* In3B2As2Sb3 [Cm, monoclinic]: DFT-LDA density of electronic states g(E) within roughly 0.2 eV on either side of the Fermi level 0.085 states/eV per atom
* SrCuSn [P6_3/mmc, hexagonal]: WC density of electronic states g(E) within roughly 0.2 eV on either side of the Fermi level 0.850 states/eV per atom
* Zr3Ga4 [Immm, orthorhombic]: DFT (PBEsol) density of electronic states g(E) within roughly 0.2 eV on either side of the Fermi level 0.475 states/eV per atom
* LaNiAl [C2/m, monoclinic], shear strain of +2.25% between the [010] and [100] directions: DFT (PBEsol) density of electronic states g(E) within roughly 0.2 eV on either side of the Fermi level 0.494 states/eV per atom, strain energy per atom 1.762 meV atom⁻¹, shear component of the stress tensor 1.245 GPa
* CoGaGe [P4/nmm, tetragonal], -2.4% isotropic strain within the (001) plane: rMS-RPBEl density of electronic states g(E) within roughly 0.2 eV on either side of the Fermi level 0.352 states/eV per atom, spin polarisation of the electronic states near the Fermi level 41.17 %, maximum atom-resolved spin moment 0.506 μ_B
* Ni6PdCo [P4/mmm, tetragonal]: r²SCAN-L density of electronic states g(E) within roughly 0.2 eV on either side of the Fermi level 1.204 states/eV per atom, spin polarisation of the electronic states near the Fermi level -75.18 %, maximum atom-resolved spin moment 1.829 μ_B
* Ti3MnFe2 [P4/mmm, tetragonal]: DFT (PBEsol) (remark: doubtful) density of electronic states g(E) within roughly 0.2 eV on either side of the Fermi level 0.584 states/eV per atom, maximum atom-resolved spin moment 0.456 μ_B
* NbAu4 [I4/m, tetragonal]: hybrid DFT (HSE06) density of electronic states g(E) within roughly 0.2 eV on either side of the Fermi level 0.609 states/eV per atom